formula  system  functional  remark  result
gaseous MeC≡CMe  name: 2-butyne  G0W0@ωB97X-D3(BJ)//ωB97X-D3(BJ)  not checked against measurements  EB of occupied level 6 (numbered from the HOMO, degenerate levels grouped) 22.0 eV; EB of occupied level 7 (numbered from the HOMO, degenerate levels grouped) 24.0 eV; EB of occupied level 8 (numbered from the HOMO, degenerate levels grouped) 25.0 eV
gaseous GeMeF  name: fluoro(methyl)germanium  G0W0@ωB97X-D3(BJ)//ωB97X-D3(BJ)  not checked against measurements  EB of occupied level 6 (numbered from the HOMO, degenerate levels grouped) 22.7 eV; EB of occupied level 7 (numbered from the HOMO, degenerate levels grouped) 35.3 eV